cobalt silicide (CoSi) [P6$_3$/mmc, #194], input structure: wurtzite (B4) by DFT-r2SCAN -> density of states within about 0.2 eV of the Fermi level 0.773 states/eV per atom
hafnium zirconium titanium nitride (HfZrTiN$_3$) [P3m1, #156], +2.4% isotropic strain within the (0001) plane by LDA (VWN) -> density of states within about 0.2 eV of the Fermi level 0.366 states/eV per atom
Ge$_7$C [P3m1, #156] by GFN1-xTB (tight binding) -> density of states within about 0.2 eV of the Fermi level 0.124 states/eV per atom, elastic constant C11 89.93 GPa, elastic constant C12 115.2 GPa, elastic constant C13 56.41 GPa, elastic constant C33 158.5 GPa, elastic constant C44 23.65 GPa
Pd-Au-Ag compound PdAu$_3$Ag [P3m1, #156], in the PdAu$_3$In lattice by DFT-r2SCAN -> density of states within about 0.2 eV of the Fermi level 0.310 states/eV per atom
PtCo2Ni [P3m1], -0.8% uniaxial strain along [1-100] by DFT-PBEsol -> density of states within about 0.2 eV of the Fermi level 0.876 states/eV per atom, mean Fermi velocity 3.571 10⁵ m/s, spin polarisation near the Fermi level -59.83 %, largest spin moment on one atom 1.748 μB, energy relative to the unstrained cell 0.813 meV/atom, uniaxial stress, positive in tension -2.649 GPa
ScMoAs2 [P-6m2], at 7.5 GPa by DFT-PBEsol -> density of states within about 0.2 eV of the Fermi level 0.700 states/eV per atom
scandium tantalum indium carbide (ScTaInC) [P6$_3$mc, #186] by DFT-PBEsol -> density of states within about 0.2 eV of the Fermi level 0.281 states/eV per atom
Nb$_2$HfCN$_2$ [P3m1, #156], -2% isotropic strain within the (11$\bar{2}$0) plane by DFT-r2SCAN -> density of states within about 0.2 eV of the Fermi level 0.389 states/eV per atom, energy relative to the unstrained cell 16.61 meV/atom, mean in-plane stress, positive in tension -12.20 GPa